DFT results

HSE06@PBE gives MgS (magnesium sulfide) in P3m1 a computed smallest direct gap of 4.355 eV.
LAK gives ordered Sc0.75Al0.25N in R-3m (uniaxial [11-20] strain of -1.5%, laterally clamped) a computed smallest direct gap of 2.024 eV.